Calculated properties

Al2GaScSe6 in #146, neutral gallium on the aluminum site (Ga_Al) (site 1 of 2), 40-atom supercell, elemental reference states
functional: DFT-PBEsol
defect formation energy: 0.94 eV

Ba3O9Ru2Zr in #194, neutral ruthenium vacancy (V_Ru), 30-atom supercell, elemental reference states
functional: PW91
remark: doubtful: it includes the strain energy of another functional's geometry
defect formation energy: 4.26 eV

In2GaAlAs4 in R3m, neutral As vacancy (next to 1 Ga and 3 In), 32-atom cell, from the pure elements
functional: DFT-PBEsol
remark: doubtful
defect formation energy: 2.16 eV

Al2Ga2GeO8 in #12, neutral gallium vacancy (V_Ga), 26-atom supercell, elemental reference states
functional: DFT (r2SCAN)
defect formation energy: 9.77 eV